{"formula": "L12 MnPt₃", "sg": "Pm3̄m", "xc": "DFT-PBEsol", "density of states within about 0.2 eV of the Fermi level [states/eV per atom]": 0.816, "spin polarisation near the Fermi level [%]": 29.80, "shear modulus (Hill average) [GPa]": 107.2, "Young's modulus (Hill average) [GPa]": 281.9, "elastic constant C11 [GPa]": 354.2, "elastic constant C12 [GPa]": 202.3}